{"formula": "(110)-oriented CeAlSi surface", "sg": "I4_1md, No. 109", "case": "4.4 Å film", "xc": "DFT (PBEsol)", "work function [eV]": 3.51}
{"formula": "Cu", "sg": "Fm-3m", "case": "(111) surface, 4.2 Å film", "xc": "PW91", "work function [eV]": 4.72, "lab value": "work function 4.76 eV ((111) face, photoelectric)"}
{"formula": "(110)-oriented beta1-NiZn surface", "sg": "P4/mmm, No. 123", "case": "5.7 Å film", "xc": "DFT (PBEsol)", "work function [eV]": 4.62}
{"formula": "(100)-oriented PdNiGe surface", "sg": "Pmn2_1, No. 31", "case": "3.9 Å film", "xc": "DFT (PBE)", "work function [eV]": 4.60}
{"formula": "(100)-oriented Ag2NiSn surface", "sg": "P4/nmm, No. 129", "case": "6.3 Å film", "xc": "DFT (PBE)", "work function [eV]": 4.25}
{"formula": "CrSiTe3 (chromium silicon telluride)", "case": "neutral Si antisite on the Cr site in a sheet, 30-atom cell", "xc": "DFT (PBE)", "work function [eV]": 4.48}
{"formula": "(010)-oriented orthorhombic nickel germanide surface", "sg": "Pnma, No. 62", "case": "5.2 Å film", "xc": "DFT (PBEsol)", "work function [eV]": 4.57}
{"formula": "FeMn", "sg": "P4/mmm", "case": "(101) surface, 15.8 Å film", "xc": "DFT-LDA", "remark": "doubtful", "work function [eV]": 5.35}
{"formula": "In (indium)", "case": "film, in (110) orientation,, about 15 Å thick, with Sn for the outermost In", "xc": "DFT (PBE)", "work function [eV]": 4.20}
{"formula": "HfCoNiSi2", "sg": "P4/nmm", "case": "(100) surface, 3.7 Å film", "xc": "DFT (PBEsol)", "work function [eV]": 4.69}
{"formula": "(001)-oriented ordered NiGe0.5Si0.5 surface", "sg": "P2_1, No. 4", "case": "9.4 Å film", "xc": "DFT (PBE)", "work function [eV]": 4.50}
{"formula": "B20 PtAl", "sg": "P213", "case": "(110) surface, 6.9 Å film", "xc": "DFT (PBEsol)", "work function [eV]": 4.62}
{"formula": "CuSnO2", "sg": "P4mm, No. 99", "case": "2D sheet, 1 layer", "xc": "DFT-LDA", "work function [eV]": 5.44}
{"formula": "(010)-oriented PtNiGe2 surface", "sg": "Pmc2_1, No. 26", "case": "6.0 Å film", "xc": "DFT (PBEsol)", "work function [eV]": 4.78}
{"formula": "CoN (cobalt mononitride)", "sg": "F-43m, No. 216", "case": "(110) surface, 7.5 Å film", "xc": "DFT (PBE)", "work function [eV]": 5.14}
{"formula": "(010)-oriented ordered Ta0.5Nb0.5As0.5P0.5 surface", "sg": "Imm2, No. 44", "case": "6.8 Å film", "xc": "DFT (PBEsol)", "work function [eV]": 4.77}